Simulation summary

gaseous RhS2, name: rhodium disulfide by PBE0-D3(BJ)//ωB97X-D3(BJ) (remark: not checked against measurements; a ground state's spin is unsure; a species has a lower, rearranged form) → adiabatic ionisation energy to the rearranged cation 7.11 eV, electron affinity at the fixed neutral geometry 2.61 eV